Calculated properties

* Sr2SnWO6 (P-1): DFT-r2SCAN mass density 6.17 g/cm^3, E_hull (compound itself excluded from the hull) 96 meV atom⁻¹, atomization energy per atom 5.77 eV atom⁻¹
* La2VO5 (I41/amd): r²SCAN+U mass density 4.68 g/cm^3, E_hull (compound itself excluded from the hull) 241 meV atom⁻¹
* Cu5Ti5Ta4NbO25 (P2_1): DFT-r2SCAN mass density 5.37 g/cm^3, E_hull (compound itself excluded from the hull) 44 meV atom⁻¹, atomization energy per atom 6.44 eV atom⁻¹
* Fr2RaSrBi2 (P-4m2): r²SCAN+rVV10 mass density 6.05 g/cm^3
* Ti4Te5 (C2/c): r²SCAN+rVV10 mass density 6.19 g/cm^3, E_hull (compound itself excluded from the hull) 39 meV atom⁻¹, atomization energy per atom 4.40 eV atom⁻¹, total DOS at the Fermi energy 0.35 per eV per atom
* strontium zirconate (P2_1/c): DFT-r2SCAN mass density 4.92 g/cm^3, atomization energy per atom 6.67 eV atom⁻¹; vs measured: SrZrO3 (Pnma): density 5.48 g/cm³
* ordered CdTe0.5Se0.5 (Pna2_1): r²SCAN+rVV10 mass density 5.71 g/cm^3, E_hull (compound itself excluded from the hull) 7 meV atom⁻¹, atomization energy per atom 2.58 eV atom⁻¹
* MnPd4H (Amm2): DFT-r2SCAN mass density 10.35 g/cm^3, E_hull (compound itself excluded from the hull) -3 meV atom⁻¹, atomization energy per atom 3.95 eV atom⁻¹, total DOS at the Fermi energy 0.44 per eV per atom
* Al3Sn2F17 (Cm): DFT-r2SCAN mass density 3.66 g/cm^3, E_hull (compound itself excluded from the hull) 47 meV atom⁻¹, atomization energy per atom 4.72 eV atom⁻¹
* Sc6InGaB2 (Fm-3m): DFT-r2SCAN mass density 3.94 g/cm^3, E_hull (compound itself excluded from the hull) 139 meV atom⁻¹, atomization energy per atom 4.63 eV atom⁻¹, total DOS at the Fermi energy 0.86 per eV per atom
* TiTa3C (P4/nmm): DFT-r2SCAN mass density 13.19 g/cm^3, E_hull (compound itself excluded from the hull) 125 meV atom⁻¹, atomization energy per atom 7.55 eV atom⁻¹, total DOS at the Fermi energy 0.98 per eV per atom
* Li3Mn8Al5 (Pm-3m): DFT-r2SCAN mass density 4.30 g/cm^3, E_hull (compound itself excluded from the hull) 85 meV atom⁻¹, atomization energy per atom 3.16 eV atom⁻¹, total DOS at the Fermi energy 0.51 per eV per atom